Simulation summary

[LAK on r2SCAN geometries] reduced-density amorphous InGaZnO4 (ρ = 5.53 g cm⁻³), H atom (of a hydroxyl; nearest O at 0.972 and 2.63 Å; its O has Zn at 2.02 Å (which has 4 O), Zn at 2.06 Å (4 O), Zn at 2.10 Å (4 O)) at interstitial H (charge -1; as a hydroxyl; nearest metals Zn at 2.4 Å, Zn at 2.5 Å, Zn at 2.6 Å, In at 3.3 Å and Ga at 3.4 Å) (remark: such values missed their lab check, which had only other elements; a learned potential made the glass; it may ionize in a larger cell; metals trap two of the electrons, and in HSE06 such forms are almost never as stable as charge +1; includes a lasting rearrangement of the glass): quadrupole coupling C_Q of ²H = 0.283 MHz, field-gradient asymmetry η = 0.03